Computed values

alpha-quartz silicon(IV) oxide, (0001) biaxial strain, ε = -4.5%
functional: GGA-PBEsol
cell parameter a: 4.736 Å
lattice parameter c: 5.506 Å
calculated density: 2.799 g/cc
avg. NN distance rNN: 1.618 Å
shortest bond length from O to its first coordination sphere: 1.618 Å
longest O bond length in the first coordination shell: 1.626 Å
measured: unstrained SiO2 (low quartz (trigonal), P3121): a = 4.91, c = 5.4 Å (low-temperature form, called beta in source); unstrained SiO2 (α-quartz, P3121): density 2.649 g/cm³ (293 K, X-ray density)